First-principles data

At the DFT (r2SCAN) level, an O atom (bonded to 2 Ga and 1 Zn; 2.98 Å from the defect) at an O vacancy (charge 0; the missing O was bonded to 3 Ga; nearest metals Ga at 1.4 Å, Ga at 1.7 Å, Ga at 1.9 Å, Zn at 3.5 Å and Zn at 3.5 Å) in amorphous indium gallium zinc oxide with an atomic ratio of In:Ga:Zn = 1:3:2 (remark: such values missed their lab check; a learned potential made the glass) shows a ¹⁷O quadrupolar coupling constant C_Q of 5.47 MHz and a η (EFG) of 0.77. According to PBE0-D3(BJ), the gas-phase reaction BH(NMe2)2 → BH(NMe2) + NMe2 (remark: not checked against measurements) has a BDE_298 of 453.2 kJ/mol and a ΔS of reaction at T = 298 K and p = 1 bar of 194 J/(mol K). At the r²SCAN with semicore states level, an In atom (bonded to 6 O at 2.11 to 2.43 Å) in amorphous InGaZnO₄ cooled from the melt at 3 K/ps (sample 4, generated by quenching, no defect introduced) (remark: such values missed their lab check, which had only other elements; a learned potential made the glass) shows a ¹¹⁵In quadrupolar coupling constant C_Q of 109 MHz. According to harmonic transition-state theory on rev-vdW-DF2, the reaction BH3* → BH2* + H* on Mo(110) precovered with 7.1 F per nm² (1.12 nm² cell) (remark: this method missed its lab check on clean surfaces' barriers; the layer rearranges into a higher form than its reference, and a lower one may exist) has a 200 °C forward rate constant, log10(k/s⁻¹) of 10.9, a 300 °C forward rate constant, log10(k/s⁻¹) of 11.4, a 400 °C forward rate constant, log10(k/s⁻¹) of 11.7 and a log10 of the reverse rate constant in s⁻¹ at 300 °C, per site at unit coverages of 9.6. At the B2GP-PLYP-D3(BJ)//ωB97X-D3(BJ) level, the gas-phase ion-pair formation e⁻ + RhMeF2 → RhMeF⁺ + F⁻ + e⁻ (remark: not checked against measurements) shows a thermochemical reaction threshold ΔE(0 K) of 9.62 eV. According to RPBE//r²SCAN+rVV10, the reaction H2(g) + Cl* → H* + HCl(g) (exchange with a surface group; the two bonds swap partners) at a surface Si atom on biaxially strained Cl-covered Si(001)-(2×1), ε = +1.5% (cell cross-section 2.44 nm² parallel to the surface) (remark: not checked against measurements) has an activation barrier relative to the adsorbed state of 2.27 eV, a transition-state energy relative to the separated reactants of 2.28 eV and a reverse reaction barrier relative to the adsorbed product state of 1.72 eV. At the r²SCAN+rVV10 level, the reaction O-Hf(MeCp)2(OMe)* + H2S → O-Hf(MeCp)2(SH)* + MeOH (co-reactant's ligand exchange; following O-H* + Hf(MeCp)2Me(OMe) → O-Hf(MeCp)2(OMe)* + CH4; the grafted Hf is bonded to one O of the surface) on α-cristobalite SiO2(101) with 4.9 single silanols per nm² (1.63 nm² cell) shows a QTAIM (Bader) charge of the reacting Hf atom at the transition state of 2.38 e, a QTAIM (Bader) charge of the reacting O atom at the transition state of -1.21 e, a QTAIM (Bader) charge of the reacting S atom at the transition state of -0.41 e and a QTAIM (Bader) charge of the reacting H atom at the transition state of 0.41 e. At the r²SCAN with half a core hole level, an O atom (neighbours Zn at 1.87 Å (which has 4 O), Zn at 1.89 Å (4 O), Zn at 1.89 Å (5 O); 1.98 Å from the defect) at an O vacancy (charge +2; the missing O was bonded to 1 Ga and 3 Zn; nearest metals Zn at 1.8 Å, Zn at 2.3 Å, Zn at 2.3 Å, Ga at 2.3 Å and Ga at 3.2 Å) in amorphous indium gallium zinc oxide with an atomic ratio of In:Ga:Zn = 1:1:4 (broadening of 1 eV, energy axis shifted so the ZnO peak matches experiment) (remark: such values missed their lab check; a learned potential made the glass; includes a lasting rearrangement of the glass) shows an oxygen K-edge XAS onset (0.25 Mb cross-section threshold) of 531.22 eV, a center of gravity of the O K-edge absorption from 528 to 548 eV of 538.63 eV, a location of the 1st of 3 maxima in the O K-edge absorption cross-section of 535.7 eV, a position of the 2nd of 3 oxygen K-edge absorption peaks of 542.5 eV and an oxygen K-edge NEXAFS peak position (3rd peak out of 3) of 545.9 eV. According to ωB97M-V//ωB97X-D3(BJ), the gas-phase dissociation Ni(MeCp)H⁻ → Ni(MeCp)⁻ + H (remark: not checked against measurements; the double hybrid and the other functionals disagree; a ground state's spin is unsure) has a dissociation energy D_0 of 3.42 eV. According to PBE0-D3(BJ), the gas-phase reaction Zr(OiPr)4 + NH3 → Zr(NH2)(OiPr)3 + iPrOH has an absolute value of the TS imaginary frequency of 666 1/cm, a TS N-H bond distance (cleaving bond) of 1.388 angstrom, a TS Zr-O bond distance (cleaving bond) of 2.277 angstrom, a R_TS(O-H) for bond formation of 1.123 angstrom and a R_TS(Zr-N) for bond formation of 2.254 angstrom. At the DFT (r2SCAN) level, a carbon substitutional on oxygen in beta-gallium oxide (charge +4, at a 4-fold site of Ga and a 3-fold site of O, C1 symmetry, local vibrational mode: the 2nd highest of 3 found about its light atoms) (remark: its lab check passed, but had no case like this; further local modes may be missing) shows a harmonic wavenumber of 1428 1/cm, a vibrational wavenumber in the harmonic approximation using a cell with 80 sites and a single k point of 1487 1/cm, a harmonic wavenumber ν̃ with the defect's carbon-12 atom replaced by carbon-13 of 1387 1/cm and a harmonic frequency ω with an O atom 1.30 Å away from the defect's C labeled as ¹⁸O instead of ¹⁶O of 1416 1/cm. According to PBE0-D3(BJ)/SMD//B3LYP-D4, SiO₂ etching in water (cluster Si(OSiH₃)F₂-OSiH₃, Si-O bond broken by 2 HF) (microsolvated by 3 additional H2O, c(preassociated etchant) = 1 mol/L, associative path) (remark: this method missed its lab check) has a largest free energy barrier at 25 °C measured from the reactants or any preceding minimum of 56.2 kJ/mol and a log10 of the Eyring rate constant per bond (s⁻¹) at 25 °C and 1 M preassociated etchant of 2.9.